First-principles data

AuSn (No. 194), NiAs-type structure, in shear on (0001) along [1-100], other stresses relaxed by r2SCAN => ΔV/V_0 at shear strain γ = 1.4% 0.0 %, ΔV/V_0 at shear strain γ = 3.5% 0.1 %, ΔV/V_0 at shear strain γ = 7% 0.3 %, ΔV/V_0 at shear strain γ = 10.5% 0.7 %, ΔV/V_0 at shear strain γ = 12.2% 1.0 %, ΔV/V_0 at shear strain γ = 13% 1.1 %
SiH4* → SiH3* + H* on F-precovered, Si-terminated Mo3Si(110) (17.7 F/nm²), 1.35 nm² cell by optB88-vdW//rev-vdW-DF2 (remark: the same calculation in rev-vdW-DF2 missed its lab check on clean surfaces' barriers; the surface itself rearranges; it may split as it lands; the barrier may be too high, as the path starts above the reactants' lowest state; the layer rearranges into a higher form than its reference, and a lower one may exist) => activation energy from the adsorbed reactant 2.27 eV
Ir(111), with a quarter layer of O in fcc hollows (2×2), Mo atom (bonded to 5 Cl, and to O of the surface) of intact adsorbed MoCl5, coverage 0.98 per nm² by r2SCAN on r2SCAN+rVV10 geometries (remark: may be in another magnetic state; at best metastable, as a reacted form is lower; a bond of the surface opens) => Mo Bader charge (ground state) 2.18 e, Q_Bader of Mo (final state, incl. core-hole charge) 1.77 e, ground-state local spin moment of Mo 0.01 Bohr magnetons, m_spin at the Mo site (core hole present) 1.35 Bohr magnetons, core-hole-induced increase in the adsorbate's Bader electron count (overestimates CT) 1.18
AlSb:Ge (F-43m, [Ge] = 1.1×10²¹ cm⁻³, 6.25% of the Sb sublattice), periodic array of neutral dopants, at the undoped r2SCAN+rVV10 lattice, no spin-orbit coupling by LAK on r2SCAN geometries (remark: not checked against measurements) => energy of the L valley above the CBM (undoped) 0.216 eV, doping-induced change in the conduction valley offset E_L − E_c -0.016 eV, energy separation of the Γ valley from the lowest conduction band minimum in the undoped crystal 0.705 eV, Gamma-valley energy shift with respect to the CB edge due to doping -0.056 eV